DFT results

PBE gives NiCoCr2As4 [Pmna, No. 53] a magnetic moment of 0.0 μB/atom.

PBE predicts that Hf2TbB6 [P6/mmm, No. 191] has a shear modulus G of 209.1 GPa and a modulus of elasticity of 476 GPa.